H_i in amorphous InGaZnO$_4$ with a low mass density of 4.75 g/cm³, site-averaged value by DFT-HSE06 (remark: a learned potential made the glass; not checked against measurements; leaves out levels buried in the valence band, so may be too shallow; some of its traps are shallow in r2SCAN, and may ionise in a larger cell) -> filled Kohn-Sham defect level relative to the conduction band minimum (charge -1, as a hydroxyl beside two trapped electrons) -0.93 eV